First-principles data

Ti6PtAs2 (titanium platinum arsenide) (P-62m)
functional: PET-OMat-S (machine-learned potential)
shear modulus (Hill average): 55.73 GPa
Young's modulus (Hill average): 147.2 GPa
elastic constant C11: 216.2 GPa
elastic constant C12: 105.8 GPa
elastic constant C13: 106.9 GPa
elastic constant C33: 168.2 GPa

Be5MgS4Te2 (P3m1)
functional: PBEsol
shear modulus (Hill average): 39.83 GPa
Young's modulus (Hill average): 101.0 GPa
elastic constant C11: 129.4 GPa
elastic constant C12: 43.59 GPa
elastic constant C13: 35.41 GPa

Nb-V-Ga compound NbV2Ga3 (C2/m)
functional: PET-OMAD-S (machine-learned potential)
shear modulus (Hill average): 51.13 GPa
Young's modulus (Hill average): 137.7 GPa
Poisson's ratio (Hill average): 0.347
longitudinal speed of sound in a polycrystal: 5.296 km/s
transverse speed of sound in a polycrystal: 2.566 km/s
elastic Debye temperature: 352.9 K

LaIrH6 (R-3m)
functional: MACE-MPA-0 (machine-learned potential)
shear modulus (Hill average): 35.16 GPa
Young's modulus (Hill average): 90.12 GPa
elastic constant C11: 133.1 GPa
elastic constant C12: 38.85 GPa
elastic constant C13: 39.89 GPa
elastic constant C33: 116.5 GPa

Ru-Al compound RuAl7 (Pmmm)
functional: PET-OMAD-S (machine-learned potential)
shear modulus (Hill average): 45.20 GPa
Young's modulus (Hill average): 118.3 GPa
Poisson's ratio (Hill average): 0.308
longitudinal speed of sound in a polycrystal: 6.424 km/s
transverse speed of sound in a polycrystal: 3.382 km/s
elastic Debye temperature: 454.2 K

Cs2Be2Br3Cl3 (P1)
functional: PET-OMat-S (machine-learned potential)
shear modulus (Hill average): 3.27 GPa
Young's modulus (Hill average): 8.56 GPa
highest zone-centre vibration of the computed cell: 602.3 cm⁻¹
energy of mixing from CsBeCl3 and CsBeBr3 in the C2/m structure: -3.799 meV/atom
Poisson's ratio (Hill average): 0.311
longitudinal speed of sound in a polycrystal: 1.974 km/s

CaAl2As2 (calcium aluminum arsenide) (R-3m)
functional: PBEsol
shear modulus (Hill average): 39.48 GPa
Young's modulus (Hill average): 97.65 GPa
elastic constant C11: 125.0 GPa
elastic constant C12: 30.05 GPa
elastic constant C13: 34.72 GPa
elastic constant C33: 108.2 GPa

Pt-Zn-Al compound PtZn2Al (P6_3/mmc)
functional: PET-OMat-S (machine-learned potential)
shear modulus (Hill average): 46.13 GPa
Young's modulus (Hill average): 122.5 GPa
elastic constant C11: 210.0 GPa
elastic constant C12: 106.4 GPa
elastic constant C13: 65.78 GPa
elastic constant C33: 180.3 GPa